{"formula": "CMg2N4Sn", "sg": "P-3m1", "xc": "r2SCAN", "density-of-states mass of the electrons [mₑ]": 0.46, "electron mass in the lightest direction [mₑ]": 0.30, "electron mass in the heaviest direction [mₑ]": 1.03, "electrons' distance to the next band at their edge [eV]": 1.52, "density-of-states mass of the holes [mₑ]": 5.50, "hole mass in the lightest direction [mₑ]": 0.95}
{"formula": "O3Sb2", "sg": "C2/m", "measured": "O3Sb2 (phase not stated): band gap = 4.2 eV", "xc": "HSE06", "theoretical band gap [eV]": 3.78}